DFT results

RbNCl [P21/c] by r²SCAN+rVV10 -> electrons per atom (filled shells, Rb 4p) 6.0, band centre from the valence band top (filled shells, Rb 4p) -8.37 eV, electrons per atom (filled shells, N 2p) 3.0, band centre from the valence band top (filled shells, N 2p) -5.69 eV, electrons per atom (filled shells, Cl 3p) 5.8, band centre from the valence band top (filled shells, Cl 3p) -0.29 eV
YAu4Bi [F-43m] by r²SCAN -> sunlight absorbed by an opaque piece 39 %, daylight through a 10 nm film 16 %, mean interband ε2 from 800 to 2500 nm 48